cubic germanium (Ge) (Fd-3m, No. 227), Ge-site Ti at the (111) ISF, net charge 0, measured from its energy on the bulk site by r²SCAN (VASP) (remark: not checked against measurements) → site energy (0.4 Å from the fault's middle, in hexagonal stacking) -0.177 eV, site energy (2.9 Å from the fault's middle, in hexagonal stacking) -0.126 eV, site energy (3.7 Å from the fault's middle, in cubic stacking) -0.057 eV, site energy (10.3 Å from the fault's middle, in cubic stacking) -0.002 eV
hexagonal silicon carbide (SiC) (P63mc, No. 186), As_C substitutional defect at a (0001) double Shockley SF (DSSF) with (6,2) stacking, 4H polytype, Zhdanov notation read towards the Si face, charge state +1, referenced to its bulk cubic site on the lower-energy side of the polar fault by r²SCAN (VASP) (remark: not checked against measurements; uncertain by about 0.01 eV from the potential step across the fault) → site energy (0.9 Å from the fault's middle towards the cation face, in cubic stacking) 0.179 eV, site energy (1.6 Å from the fault's middle towards the anion face, in cubic stacking) 0.113 eV, site energy (3.5 Å from the fault's middle towards the cation face, in cubic stacking) 0.242 eV, site energy (4.1 Å from the fault's middle towards the anion face, in cubic stacking) 0.008 eV, site energy (13.5 Å from the fault's middle towards the cation face, in hexagonal stacking) 0.259 eV
cubic silicon (Si) (Fd-3m, No. 227), Ge substituting for Si at an extrinsic stacking fault (ESF) on (111), net charge 0, measured from its energy on the bulk site by r²SCAN (VASP) (remark: not checked against measurements) → site energy (1.2 Å from the fault's middle, in cubic stacking) 0.006 eV, site energy (2.0 Å from the fault's middle, in hexagonal stacking) -0.014 eV, site energy (4.3 Å from the fault's middle, in hexagonal stacking) -0.014 eV, site energy (5.1 Å from the fault's middle, in cubic stacking) 0.004 eV, site energy (13.8 Å from the fault's middle, in cubic stacking) 0.000 eV